- ordered Cd$_{0.2}$Zn$_{0.8}$S (No. 156), +2% biaxial strain in the (0001) plane, other dimensions held: DFT-PBEsol m$_e$* 0.17 m0